Computed values

r2SCAN+rVV10 run on antipolar orthorhombic (Pbca) Hf0.5Zr0.5O2 with Ga on 6.25% of the cation sites and compensating vacancies on 1.56% of the O sites, clamped to the polar phase's (001) plane at -2% biaxial strain, in its own lowest orientation, one quasi-random Hf15Zr15Ga2O63 cell finished: effective CN of Ga = 5.0, mean bond length around Ga = 1.985 Å, effective CN of Hf = 6.8, mean bond length around Hf = 2.132 Å, effective CN of Zr = 6.6, mean bond length around Zr = 2.141 Å
r2SCAN+rVV10 run on rs-GaN with 16.7 cation% Y, stress-free, one quasi-random Ga40Y8N48 cell finished: effective CN of Ga = 4.5, mean bond length around Ga = 2.042 Å, effective CN of Y = 5.7, mean bond length around Y = 2.360 Å, effective CN of N = 4.3, mean bond length around N = 2.068 Å
r2SCAN+rVV10 run on layered hexagonal (held flat) GaN with Sc on 8.33% of the cation sites, clamped to the wurtzite phase's (0001) plane at 0% biaxial strain, one quasi-random Ga44Sc4N48 cell finished: effective CN of Ga = 3.0, mean bond length around Ga = 1.844 Å, effective CN of Sc = 4.1, mean bond length around Sc = 2.041 Å, effective CN of N = 3.0, mean bond length around N = 1.854 Å
r2SCAN+rVV10 run on Zn-Nb co-doped wurtzite GaN with 33.3% Zn and 16.7% Nb on the cation sites, stress-free, one quasi-random Ga24Zn16Nb8N48 cell finished: effective CN of Ga = 3.9, mean bond length around Ga = 1.947 Å, effective CN of Nb = 3.9, mean bond length around Nb = 1.952 Å, effective CN of Zn = 3.8, mean bond length around Zn = 2.018 Å
r2SCAN+rVV10 run on layered hexagonal (held flat) GaN with Y on 8.33% of the cation sites, clamped to the wurtzite phase's (0001) plane at -2% biaxial strain, one quasi-random Ga44Y4N48 cell finished: effective CN of Ga = 3.2, mean bond length around Ga = 1.847 Å, effective CN of Y = 4.3, mean bond length around Y = 2.203 Å, effective CN of N = 3.0, mean bond length around N = 1.851 Å